Crystal & Symmetry & Case & Functional & Result & experiment \\
\hline
Sc3RhGaAl2SnGe & Imm2, No. 44 & - & HSE06 & electronic DOS in a window of about ±0.4 eV centered on the Fermi energy 0.260 states/eV per atom & - \\
Rh4Ga3Ge & R3, No. 146 & at the lattice parameters of Co4Ga3Ge & r2SCAN & electronic DOS in a window of about ±0.2 eV centered on the Fermi energy 0.446 states/eV per atom & - \\
Cu4P3Te4 & P-1, No. 2 & - & PET-OMAD-S (machine-learned potential) & bulk modulus B_0 40 GPa & - \\
C4F4S3 & P-1, No. 2 & - & rVV10 & bulk modulus B_0 12 GPa & - \\
FePt2Ni & P4/mmm & -0.75% biaxial strain in the (001) plane & r2SCAN & a 3.826 Å; c 3.672 Å; D_calc 15.59 g/cm3; average nearest-neighbor distance ⟨d_NN⟩ 2.652 Å; distance from nickel to the closest atom in its first coordination shell 2.652 Å; longest Ni–neighbour distance in the first coordination sphere 2.705 Å & unstrained FePt2Ni (ferronickelplatinum, P4/mmm): a = 3.871, c = 3.635 Å, density 15.39 g/cm³ \\
Sr2Pt3CdSb4 & P-4m2, No. 115 & - & HSE06 & calculated band gap E_g 0.00 eV & - \\
Sc2MnPt9 & I4/mmm & I4/mmm order with 56% unlike pairs & PET-OMat-S (machine-learned potential) & average volume per atom 15.7 Å^3/atom & - \\
LaTaSbO6 & P312, No. 149 & - & SevenNet-l3i5 (machine-learned potential) & formation energy -2.51 eV/atom & - \\
Pd2Ir3Ni2 & R3m, No. 160 & - & SevenNet-0 (machine-learned potential) & average volume per atom 13.8 Å^3/atom & - \\
CrRh2S4 & Fd-3m, No. 227 & - & r2SCAN & D_calc 5.188 g/cm3; average nearest-neighbor distance ⟨d_NN⟩ 2.364 Å; a 9.961 Å; mean Cr-site bond distance (CN = 4) 2.357 Å & - \\
HfV3Al2C2 & P3m1, No. 156 & - & r2SCAN & electronic DOS in a window of about ±0.2 eV centered on the Fermi energy 0.506 states/eV per atom & - \\
Mn4FeIr3 & I4/mmm, No. 139 & - & r2SCAN & average volume per atom 13.5 Å^3/atom & - \\